Calculated properties

Zr2GaB (space group R-3m) | SevenNet-l3i5 (machine-learned potential) | E_form -0.46 eV/atom
HgIn2PbI3Cl (space group P-1), P1 order with 47% unlike pairs | WC (remark: doubtful: it includes the strain energy of another functional's geometry) | E_form -0.65 eV/atom
LaMnSbO6 (space group P312), at 6 GPa | PBEsol | electron effective mass m* 1.14 m_e
V2RhCo (space group P4/mmm) | HISS | lowest optical-branch frequency at the BZ center (negative for an imaginary mode) 78.37 1/cm
Hf4Co2Cu (space group R-3m), -1.2% uniaxial strain along [0001] | optB88-vdW | density of states within about 0.2 eV of the Fermi energy 1.038 states/eV per atom
anatase-type SnO2 (space group I41/amd) | rSCAN | relative energy E_rel (reference: Pbca structure) 23.67 meV per atom
Fr3Cs2AgSbP (space group R3m) | PET-MAD-S 1.6 (machine-learned potential) | bulk modulus B 17 GPa
Mg2Ni3As (space group R-3m) | AM05 (remark: doubtful: it includes the strain energy of another functional's geometry) | E_form -0.34 eV/atom
Sn3As2Se6 (space group P-31m), on the lattice of Sn3Sb2Se6 | PBEsol | calculated VBM–CBM gap 0.00 eV
C14H8CuN6O2 (space group P-1), at 3 GPa | r²SCAN | magnetic moment 0.03 μ_B/atom
ordered Ta0.5Nb0.5C (space group C2/m) | PET-OMAD-S (machine-learned potential) | isotropic shear modulus μ (Hill approximation) 79.37 GPa | VRH-averaged elastic modulus E 214.4 GPa | νH 0.351 | longitudinal wave velocity of the polycrystalline aggregate 6.011 km/s | S-wave velocity of the polycrystalline material 2.881 km/s | Debye characteristic temperature from elastic data 410.9 K
Pb2NbIrO6 (space group Fm-3m) | PBEsol | volume 12.7 Å³/atom
Cs3Rb2AuSbAs (space group R3m) | PET-OMAD-S (machine-learned potential) | bulk modulus B 16 GPa
V7Ir (space group Im-3m) | r²SCAN | bulk modulus B 225 GPa
Ti2VSi3 (space group Amm2) | r²SCAN | unit-cell parameter a 3.565 Å | b lattice parameter 3.743 Å | c-axis lattice parameter 12.49 Å | density 4.603 g/cm³ | average nearest-neighbour interatomic distance 2.590 Å | shortest V–X distance (X in the first shell) 2.594 Å
Nb2C3 (space group Cmcm), on the lattice of Nb2B3 | r²SCAN | density of states within about 0.2 eV of the Fermi energy 0.413 states/eV per atom